{"formula": "tetragonal V11Co2Rh3", "sg": "P-4m2, tetragonal", "xc": "r²SCAN", "D_calc [g/cc]": 7.92, "signed distance to the hull of all other phases (positive above) [meV per atom]": 43, "E_coh [eV per atom]": 5.09, "density of states at the Fermi level [per eV per atom]": 0.88}
{"formula": "orthorhombic Cs2AgBi", "sg": "Cmcm, orthorhombic", "xc": "r2SCAN+rVV10", "D_calc [g/cc]": 5.67, "signed distance to the hull of all other phases (positive above) [meV per atom]": -6, "E_coh [eV per atom]": 2.24}
{"formula": "MoP4", "sg": "C2/c", "xc": "r²SCAN", "D_calc [g/cc]": 4.49, "E_coh [eV per atom]": 4.23, "density of states at the Fermi level [per eV per atom]": 0.06}
{"formula": "tetragonal Ba3Fe2O6", "sg": "I4/mmm, tetragonal", "xc": "r2SCAN+U", "D_calc [g/cc]": 5.98, "signed distance to the hull of all other phases (positive above) [meV per atom]": -15}
{"formula": "cubic PaUIr2", "sg": "F-43m, cubic", "xc": "r²SCAN", "D_calc [g/cc]": 19.47, "signed distance to the hull of all other phases (positive above) [meV per atom]": 172, "E_coh [eV per atom]": 7.17, "density of states at the Fermi level [per eV per atom]": 0.62}
{"formula": "monoclinic SrLaI4", "sg": "C2/c, monoclinic", "xc": "r2SCAN+rVV10", "D_calc [g/cc]": 5.24, "signed distance to the hull of all other phases (positive above) [meV per atom]": 0, "E_coh [eV per atom]": 3.80, "density of states at the Fermi level [per eV per atom]": 0.00}
{"formula": "monoclinic zirconium monobromide", "sg": "C2/m, monoclinic", "xc": "GGA-PBE", "D_calc [g/cc]": 5.32, "signed distance to the hull of all other phases (positive above) [meV per atom]": 171, "E_coh [eV per atom]": 4.63, "density of states at the Fermi level [per eV per atom]": 0.64}
{"formula": "rhombohedral ZnMnSe2", "sg": "R3m, rhombohedral", "xc": "r²SCAN", "D_calc [g/cc]": 4.84, "signed distance to the hull of all other phases (positive above) [meV per atom]": 14, "E_coh [eV per atom]": 3.32, "experiment": "Zn0.5Mn0.5Se (alloy, wurtzite, P63mc): density 4.7869 g/cm³ (X-ray density, X-ray diffraction)"}
{"formula": "monoclinic Sc2(SO3)(SO4)2", "sg": "Cc, monoclinic", "xc": "r²SCAN", "D_calc [g/cc]": 2.65, "signed distance to the hull of all other phases (positive above) [meV per atom]": 48, "E_coh [eV per atom]": 5.22}
{"formula": "trigonal Rb2CrF6", "sg": "P-3m1, trigonal", "xc": "r2SCAN+U", "D_calc [g/cc]": 3.98}
{"formula": "monoclinic NiSiAs", "sg": "P21/c, monoclinic", "xc": "r²SCAN", "D_calc [g/cc]": 6.08, "signed distance to the hull of all other phases (positive above) [meV per atom]": 102, "E_coh [eV per atom]": 4.30, "density of states at the Fermi level [per eV per atom]": 0.09}
{"formula": "Gd6AuBi2", "sg": "P-62m", "xc": "r²SCAN", "D_calc [g/cc]": 9.69, "signed distance to the hull of all other phases (positive above) [meV per atom]": -44, "E_coh [eV per atom]": 4.36, "density of states at the Fermi level [per eV per atom]": 0.48}